DFT results

formula; system; method; remark; layer-resolved carrier fraction (layer 1 from the bottom, ne = 1×10¹³ cm⁻²); layer-resolved carrier fraction (layer 2 from the bottom, ne = 1×10¹³ cm⁻²); layer-resolved carrier fraction (layer 3 from the bottom, ne = 1×10¹³ cm⁻²); layer-resolved carrier fraction (layer 1 from the bottom, ne = 3×10¹³ cm⁻²); layer-resolved carrier fraction (layer 2 from the bottom, ne = 3×10¹³ cm⁻²); layer-resolved carrier fraction (layer 3 from the bottom, ne = 3×10¹³ cm⁻²)
3-layer-thick WS2 nanosheet in AbA/BcB/CaC registry; stacking listed bottom to top, anions in uppercase, symmetric dual-gate doping, electronic temperature 300 K, fixed atomic positions; r2SCAN+rVV10; not checked against measurements; 0.48; 0.33; 0.19; 0.44; 0.27; 0.29